When a (010)-oriented orthorhombic TaNiGe surface (space group Pnma) (thickness t = 7.5 Å) is calculated with r2SCAN+rVV10, the electronic DOS in a window of about ±0.2 eV centered on the Fermi energy is 0.712 states/eV per atom. When hexagonal Sc₄InGaN₂ (space group P6̄m2) is calculated with r2SCAN+SOC, the electronic DOS in a window of about ±0.2 eV centered on the Fermi energy is 0.501 states/eV per atom. When a (0001)-oriented trigonal Pt₂AgTe₃ surface (space group P3̄m1) (thickness t = 10.3 Å) is calculated with DFT (r2SCAN), the electronic DOS in a window of about ±0.2 eV centered on the Fermi energy is 0.139 states/eV per atom. When a (101)-oriented tetragonal Ta₅Nb₄Pt surface (space group P4/mmm) (thickness t = 9.6 Å) is calculated with DFT (PBEsol), the electronic DOS in a window of about ±0.2 eV centered on the Fermi energy is 0.990 states/eV per atom. We ran rMS-RPBEl on RuIr5 (space group Cmmm) and found that its electronic DOS in a window of about ±0.2 eV centered on the Fermi energy is 0.848 states/eV per atom. When a (100)-oriented tetragonal CaAg₂Zn₂ surface (space group I4/mmm) (thickness t = 4.2 Å) is calculated with DFT (r2SCAN) (remark: doubtful), the electronic DOS in a window of about ±0.2 eV centered on the Fermi energy is 0.455 states/eV per atom. We ran DFT (r2SCAN) on the (110) surface of W4Mo3 (space group C2/m) (13.0 Å film) and found that its electronic DOS in a window of about ±0.2 eV centered on the Fermi energy is 0.674 states/eV per atom. We ran DFT (PBEsol) on La5CS4 (space group I4/m) and found that its electronic DOS in a window of about ±0.2 eV centered on the Fermi energy is 0.430 states/eV per atom, its G_VRH is 48.21 GPa, its VRH-averaged elastic modulus E is 122.7 GPa, its second-order elastic constant C11 is 187.3 GPa, its second-order elastic constant C12 is 53.10 GPa and its second-order elastic constant C13 is 29.01 GPa. When monoclinic TiMo₈ (space group C2/m) is calculated with DFT (PBEsol), the electronic DOS in a window of about ±0.2 eV centered on the Fermi energy is 0.567 states/eV per atom. When a (112̄0)-oriented trigonal Hf₂PdNi₃Al₂ surface (space group P3m1) (thickness t = 10.2 Å) is calculated with DFT-LDA, the electronic DOS in a window of about ±0.2 eV centered on the Fermi energy is 0.701 states/eV per atom. We ran HSEsol on the (100) surface of TaNb6Mo2 (space group C2/m) (4.9 Å film) and found that its electronic DOS in a window of about ±0.2 eV centered on the Fermi energy is 0.611 states/eV per atom. We ran DFT (r2SCAN) on orthorhombic HfTiNbSi₆ (space group Imm2) and found that its electronic DOS in a window of about ±0.2 eV centered on the Fermi energy is 0.494 states/eV per atom. When a (110)-oriented tetragonal Ni₂AuCu surface (space group P4mm) (thickness t = 5.7 Å) is calculated with WC, the electronic DOS in a window of about ±0.2 eV centered on the Fermi energy is 1.317 states/eV per atom, the spin polarization near the Fermi level is -74.75 % and the maximum local spin moment is 0.625 μ_B. When SrMgPd2 (space group R-3m) is calculated with r2SCAN+rVV10, the electronic DOS in a window of about ±0.2 eV centered on the Fermi energy is 0.385 states/eV per atom and the ⟨vF⟩ is 6.367 10⁵ m/s. When the (10-10) surface of TaIrRh (space group P63/mmc) (3.8 Å film) is calculated with rMS-RPBEl, the electronic DOS in a window of about ±0.2 eV centered on the Fermi energy is 0.809 states/eV per atom. We ran HSEsol on a (112̄0)-oriented hexagonal Ti₂VC surface (space group P6₃/mmc) (thickness t = 7.3 Å) and found that its electronic DOS in a window of about ±0.2 eV centered on the Fermi energy is 0.398 states/eV per atom. We ran DFT (r2SCAN) on a (001)-oriented orthorhombic iron tetraboride surface (thickness t = 6.0 Å) and found that its electronic DOS in a window of about ±0.2 eV centered on the Fermi energy is 0.190 states/eV per atom, its spin polarization near the Fermi level is -17.46 % and its maximum local spin moment is 1.109 μ_B. We ran DFT (r2SCAN) on CoNiCuAl2 (space group P3m1) and found that its electronic DOS in a window of about ±0.2 eV centered on the Fermi energy is 0.534 states/eV per atom. When a (010)-oriented orthorhombic Pd₂Ni₃GeSi₃ surface (space group Amm2) (thickness t = 21.5 Å) is calculated with hybrid DFT (HSE06), the electronic DOS in a window of about ±0.2 eV centered on the Fermi energy is 0.310 states/eV per atom. When a (10-10) film of Y3PTe2 (about 11 Å thick (on the ordered crystal's own axes)) is calculated with MVS, the electronic DOS in a window of about ±0.2 eV centered on the Fermi energy is 0.513 states/eV per atom. When the (101) surface of Ba5Ca (space group P4/mmm) (13.7 Å film) is calculated with vdW-DF-cx, the electronic DOS in a window of about ±0.2 eV centered on the Fermi energy is 0.970 states/eV per atom. When a (100)-oriented tetragonal MgLu₂Ge₂ surface (space group P4/mbm) (thickness t = 7.1 Å) is calculated with BEEF-vdW (remark: doubtful), the electronic DOS in a window of about ±0.2 eV centered on the Fermi energy is 0.396 states/eV per atom. We ran r2SCAN+rVV10 on rhombohedral Na₂TcI₆ (space group R3̄) and found that its electronic DOS in a window of about ±0.2 eV centered on the Fermi energy is 1.204 states/eV per atom. We ran hybrid DFT (HSE06) on a (001)-oriented tetragonal TaNi₄P₂ surface (space group P4₂/mnm) (thickness t = 5.2 Å) and found that its electronic DOS in a window of about ±0.2 eV centered on the Fermi energy is 0.471 states/eV per atom. When a (100)-oriented tetragonal SrMgPdGe₂ surface (space group I4̄m2) (thickness t = 8.6 Å) is calculated with DFT (r2SCAN) (remark: doubtful), the electronic DOS in a window of about ±0.2 eV centered on the Fermi energy is 0.454 states/eV per atom. We ran WC on a thin film exposing the (110) face of WRh (thickness ≈ 8 Å, indexed as {100} in the underlying cubic cell) and found that its electronic DOS in a window of about ±0.2 eV centered on the Fermi energy is 0.983 states/eV per atom. When a (101̄0)-oriented hexagonal Y₂RhGa₃ surface (space group P6₃/mmc) (thickness t = 4.7 Å) is calculated with vdW-DF-C09, the electronic DOS in a window of about ±0.2 eV centered on the Fermi energy is 0.936 states/eV per atom. When the (10-10) surface of Sc2C (space group P-3m1) (14.2 Å film) is calculated with DFT (PBEsol), the electronic DOS in a window of about ±0.2 eV centered on the Fermi energy is 0.979 states/eV per atom. We ran BEEF-vdW on a (100)-oriented monoclinic Sc₃Pd₇ surface (space group C2/m) (thickness t = 14.1 Å) and found that its electronic DOS in a window of about ±0.2 eV centered on the Fermi energy is 0.385 states/eV per atom. When a (100)-oriented monoclinic Pd₂Au₈Al surface (space group C2/m) (thickness t = 6.9 Å) is calculated with DFT (PBEsol), the electronic DOS in a window of about ±0.2 eV centered on the Fermi energy is 0.398 states/eV per atom. When a (101̄0)-oriented trigonal IrPd₂Te₆ surface (space group P3̄1m) (thickness t = 18.5 Å) is calculated with DFT-LDA, the electronic DOS in a window of about ±0.2 eV centered on the Fermi energy is 0.514 states/eV per atom. We ran HSEsol on a (101̄0)-oriented hexagonal Y₆AlSb₂ surface (space group P6̄2m) (thickness t = 21.2 Å) and found that its electronic DOS in a window of about ±0.2 eV centered on the Fermi energy is 0.828 states/eV per atom.